First-principles data

We ran DFT (r2SCAN) on ReCe2C2 (Pnma, orthorhombic) (remark: metallic, and in good metals electrons carry most of the heat) and found that its ratio of bulk to shear moduli (K/G) is 1.78, its longitudinal sound velocity is 4.49 km/s, its shear wave velocity is 2.55 km/s, its mean sound speed is 2.83 km/s, its Debye characteristic temperature is 325 K and its minimal lattice thermal conductivity (k_min) is 0.79 W/m·K.
We ran r2SCAN+rVV10 on Bi2Sn2La (Cmcm, orthorhombic) and found that its 5d orbital population per La atom (occupied states) is 2.2, its 4f orbital population per La atom (occupied states) is 0.2, its mean energy of the filled lanthanum 4f states measured from the Fermi level is -1.24 eV, its 5s orbital population per Sn atom (occupied states) is 1.7, its mean energy of the filled tin 5s states measured from the Fermi level is -6.57 eV and its 5p orbital population per Sn atom (occupied states) is 2.3.